Computed values

the reaction SiH2I2* → SiHI2* + H* on Si-terminated NbSi2(10-12) precovered with 6.5 Br per nm², 1.53 nm² cell
functional: r2SCAN+rVV10//rev-vdW-DF2
remark: not checked against measurements; the surface itself rearranges; the layer rearranges into a higher form than its reference, and a lower one may exist
energy change of the surface reaction, each species adsorbed on its own: 0.22 eV

initially bare monoclinic WO3(001), after replacing 3.7 O per nm² by 2 Cl each, 1.08 nm² cell
functional: rev-vdW-DF2//r2SCAN+rVV10
change in vacuum level on surface modification, aligned to the potential in the slab interior: 0.29 eV